Calculations on Ag4Al (Immm, no. 71) (10 GPa) with HSE06 yield a calculated band gap of 0.00 eV.
With HSE06, we obtain for Mg3Y3ZnSi2 (P-62m) a calculated band gap of 0.00 eV.
With HSE06, we obtain for Na2TlInBr4 (P2/m, no. 10) (uniaxially strained by -3% along [100]) a calculated band gap of 3.19 eV.
Calculations on ordered MgSe0.5Te0.5 (P4/mmm, no. 123) with HISS+SOC yield a calculated band gap of 1.54 eV.
Calculations on TaNbAsBi (Pmm2) with HSE06 yield a calculated band gap of 0.00 eV.
Calculations on TaNb3C3 (R3m, no. 160) with r2SCAN yield a calculated band gap of 0.00 eV.
Calculations on ordered Al0.5Ga0.5N (Cmmm, no. 65) with SCAN0 yield a calculated band gap of 5.39 eV.
With BEEF-vdW, we obtain for NbAu2 (I4/mmm, no. 139) a calculated band gap of 0.00 eV.